Computed values

With DFT (PBE), we obtain for ordered Zr₀.₅Ti₀.₅Si in Pmn2₁ a lowest optical phonon at the zone centre (negative if imaginary) of 155.3 cm⁻¹.